Computed values

r²SCAN+U gives a substitutionally disordered alloy of Bi2Fe3AlO9 (Pbam, orthorhombic) a cell volume per atom of 13.2 Å3/atom.